Computed values

According to PBEsol (partly with r2SCAN force constants) + T-matrix and Boltzmann transport, substitutional Sr on the Si site in 4H-SiC in P6₃mc, hexagonal (4H structure, k site of the Si sublattice, defect charge -2, 1e20 defects per cm³, phonon-carrier scattering excluded, isotropic average) (remark: the same calculation in r2SCAN missed its lab check on dopants that give free carriers; the defect's scattering is probably a little low; may not be converged in the phonon mesh; from a small supercell, whose images affect the defect strongly) has a LTC at room temperature with the defect modelled solely by changes in interatomic force constants of 161 W/(m·K).